hexagonal SnMg2F6 [P-62m] / DFT (PBEsol) / εs 13.0
NaHTe [P21/m] / DFT (r2SCAN) / εs 9.0
rhombohedral Rb2K2MgP2 [R-3m] / DFT (PBEsol) (remark: doubtful) / εs 9.8
tetragonal HfPtO4 [I41md] / DFT (PBEsol) (remark: doubtful) / εs 17.9
Sc2GaAlN4 [I-4] / DFT (r2SCAN) / εs 11.1
CaAuF5 [P-1] / DFT (r2SCAN) / εs 6.4
monoclinic CsHTe [P21/m] / DFT (PBEsol) / εs 6.2
monoclinic HfGe2Si3N8 [Cc] / DFT (r2SCAN) / εs 9.2
36H-silicon carbide, +0.5% biaxial strain in the (0001) plane / DFT (PBEsol) / εs 10.6 [observed: unstrained SiC (phase not stated): static permittivity 10 (300 K)]
orthorhombic ordered Mg0.75Zn0.25O [Pmmm], +2% biaxial strain in the (100) plane / DFT (PBEsol) / εs 14.5
tetragonal ordered Hf0.75Zr0.25O2 [P-42m] / DFT (PBEsol) (remark: doubtful) / εs 60.9
rhombohedral NaInO2 (sodium indate) [R-3m] / DFT (PBEsol) / εs 10.4
trigonal ordered Hg0.25Zn0.75S [P3m1], -2% biaxial strain in the (0001) plane / DFT (r2SCAN) (remark: doubtful) / εs 10.7
high-temperature La2WO6, -2.25% biaxial strain in the (001) plane / DFT (PBEsol) / εs 21.2
K3Na2AuO2Te [P-4m2] / DFT (PBEsol) / εs 12.4
monoclinic MgZnSSe [Pm], +1.6% biaxial strain in the (001) plane / DFT (PBEsol) / εs 8.6